Computed values

compound & system & theory & remark & result \\
\hline
amorphous phase of InGaZnO4 (3 K/ps quench) & O atom (bonded to 2 In and 1 Ga; 3.31 Å from the defect) at an O vacancy holding one H (charge +1; as H on metal; the missing O was bonded to 2 Ga and 1 Zn; nearest metals Ga at 1.7 Å, Zn at 1.8 Å, Ga at 2.1 Å, Zn at 3.6 Å and In at 3.6 Å) & HSE06 on r²SCAN geometries & such values missed their lab check; a learned potential made the glass; includes a lasting rearrangement of the glass & C_Q (e²qQ/h) of ¹⁷O 3.69 MHz \\
amorphous oxide with a metal composition of In:Ga:Zn = 2:2:1 & O atom (bonded to 3 In at 2.04 to 2.07 Å), defect-free, quenched sample 2 & r²SCAN & such values missed their lab check; a learned potential made the glass & C_Q (e²qQ/h) of ¹⁷O 3.97 MHz; electric field gradient asymmetry parameter 0.53 \\
amorphous oxide with a metal composition of In:Ga:Zn = 1:3:6 & O atom (bonded to 1 Ga and 3 Zn; 3.76 Å from the defect) at interstitial H (charge +1; as a hydroxyl; nearest metals Ga at 2.4 Å, In at 2.6 Å, In at 2.6 Å, Zn at 2.7 Å and Zn at 2.9 Å) & r²SCAN & such values missed their lab check; a learned potential made the glass & C_Q (e²qQ/h) of ¹⁷O -2.25 MHz; electric field gradient asymmetry parameter 0.59 \\
amorphous In-Ga-Zn oxide (In:Ga:Zn = 4:1:1) & O atom (bonded to 3 In and 1 Ga at 1.92 to 2.44 Å), defect-free, quenched sample 2 & LAK on r²SCAN geometries & such values missed their lab check; a learned potential made the glass & C_Q (e²qQ/h) of ¹⁷O -1.91 MHz \\
In-Zn-O in the amorphous phase (In:Zn at. ratio 1:3) & O atom (bonded to 2 In and 2 Zn; 3.15 Å from the defect) at interstitial H (charge -1; as a hydroxyl; nearest metals Zn at 2.2 Å, In at 2.4 Å, Zn at 2.5 Å, In at 2.6 Å and Zn at 2.6 Å) & LAK on r²SCAN geometries & such values missed their lab check; a learned potential made the glass; it may ionize in a larger cell; metals trap two of the electrons, and in HSE06 such forms are almost never as stable as charge +1; includes a lasting rearrangement of the glass & C_Q (e²qQ/h) of ¹⁷O 3.31 MHz \\
In-Zn-O in the amorphous phase (In:Zn at. ratio 1:1) & O atom (bonded to 3 In and 1 Zn at 1.97 to 2.50 Å), defect-free, quenched sample 1 & HSE06 on r²SCAN geometries & such values missed their lab check; a learned potential made the glass & C_Q (e²qQ/h) of ¹⁷O -2.65 MHz \\
amorphous oxide with a metal composition of In:Ga:Zn = 5:1:6 & O atom (bonded to 1 In and 3 Zn at 1.96 to 2.34 Å), defect-free, quenched sample 3 & r²SCAN & such values missed their lab check; a learned potential made the glass & C_Q (e²qQ/h) of ¹⁷O -2.00 MHz; electric field gradient asymmetry parameter 0.65 \\
amorphous In-Ga oxide (In:Ga = 1:1) & O atom (bonded to 1 In and 2 Ga at 1.81 to 2.23 Å), defect-free, quenched sample 2 & LAK on r²SCAN geometries & such values missed their lab check; a learned potential made the glass & C_Q (e²qQ/h) of ¹⁷O 4.48 MHz \\
amorphous oxide with a metal composition of In:Ga:Zn = 1:3:2 & O atom (bonded to 2 Ga and 1 Zn at 1.85 to 1.93 Å), defect-free, quenched sample 5 & r²SCAN & such values missed their lab check; a learned potential made the glass & C_Q (e²qQ/h) of ¹⁷O 5.95 MHz; electric field gradient asymmetry parameter 0.28 \\
In2O3 in the amorphous state & O atom (bonded to 3 In; 1.84 Å from the defect) at interstitial H (charge +1; as a hydroxyl; nearest metals In at 2.7 Å, In at 2.7 Å, In at 2.8 Å, In at 3.1 Å and In at 3.3 Å) & LAK on r²SCAN geometries & such values missed their lab check; a learned potential made the glass; includes a lasting rearrangement of the glass & C_Q (e²qQ/h) of ¹⁷O -3.86 MHz \\
amorphous oxide with a metal composition of In:Ga:Zn = 2:1:1 & O atom (bonded to 1 In, 1 Ga and 1 Zn; 2.76 Å from the defect) at an O vacancy (charge 0; the missing O was bonded to 2 In, 1 Ga and 1 Zn; nearest metals Ga at 1.7 Å, In at 2.0 Å, In at 2.2 Å, Zn at 2.2 Å and Zn at 3.1 Å) & HSE06 on r²SCAN geometries & such values missed their lab check; a learned potential made the glass; it may ionize in a larger cell & C_Q (e²qQ/h) of ¹⁷O 5.37 MHz \\
amorphous In-Ga-Zn oxide (In:Ga:Zn = 1:1:4) & O atom (bonded to 4 Zn; 3.19 Å from the defect) at an O vacancy (charge 0; the missing O was bonded to 2 Ga and 1 Zn; nearest metals Ga at 1.4 Å, Ga at 1.6 Å, Zn at 1.7 Å, Ga at 3.1 Å and Ga at 3.5 Å) & r²SCAN & such values missed their lab check; a learned potential made the glass & C_Q (e²qQ/h) of ¹⁷O -2.29 MHz; electric field gradient asymmetry parameter 0.32 \\